Task: estimate the r2SCAN+rVV10 result for a monolayer of NbOI2-type TaOClBr (Cl and Br on alternate bridges, with the metals paired across Cl) (relaxed from a polar start) (remark: this method missed its lab check; it has no polar well; another form is lower than the polar one).
Answer: polar displacement of the metals along the metal-oxygen chain axis 0.000 Å

Task: estimate the r2SCAN on HSE06 geometries result for Hf_Zr-C_O in monoclinic zirconia (charge +3, spin 1/2, on the O site with 3 Zr at a mean 2.09 Å, about C1 symmetry, nucleus: O with 1 C at 1.38 Å and 2 Zr at 2.21 to 2.22 Å, 1.38 Å from the atom with the most spin) (remark: in a test radical the isotropic part was over 25% off the all-electron value).
Answer: Fermi contact hyperfine coupling a_iso of ¹⁷O -19.9 MHz and ¹⁷O dipolar hyperfine coupling T (A∥ = a_iso + 2T) -17.6 MHz

Task: estimate the rev-vdW-DF2 result for the dissociation of adsorbed CH3OH into adsorbed CH3O and H on PF3-precovered Ir(111) (2.9 PF3 per nm²) (1.03 nm² cell) (remark: this method missed its lab check on clean surfaces' barriers).
Answer: forward barrier Ea,fwd, referenced to the adsorbed reactant 0.80 eV, reverse activation barrier from the separately adsorbed products 0.58 eV and change in transition-state energy from the clean surface, with both energies relative to the gas 0.05 eV

Task: estimate the HSE06 ΔSCF result for an O atom (bonded to 1 H at 0.98 Å and 2 Hf at 2.22 to 2.32 Å; bonded to the added H; 5.7 Å into the amorphous HfO2 from the interface) at interstitial H (charge +1; 5.6 Å into the amorphous HfO2 from the interface) in a stack of amorphous HfO2 on amorphous In3GaZn2O8 (remark: atoms' shifts narrowly missed their lab check; one small model of the interface).
Answer: O 1s BE shift vs. the same atom without the defect 2.17 eV